First-principles data

Pb₆S₅Te (No. 12) was studied in OFR2, where its calculated smallest direct gap equals 0.569 eV.
Within DFT-r2SCAN, NbPt₂Pd₆ (No. 12) is found to have a calculated band gap of 0.00 eV.